Simulation summary

According to HSE06, Ir on Ge's site in rutile GeO2 (space group P42/mnm) (charge +1, spin 1, about D2h symmetry, nucleus: Ge with 6 O at 1.85 to 1.92 Å, 2.94 Å from the atom with the most spin, mean of 2 alike) has a quadrupole coupling eQVzz/h of ⁷³Ge of 21.0 MHz, a field-gradient asymmetry η of 0.79, a net spin on the atom (in its Voronoi cell) of -0.003 electrons, a net s spin on the atom (in its PAW sphere) of -0.002 electrons and a net p spin on the atom (in its PAW sphere) of -0.002 electrons.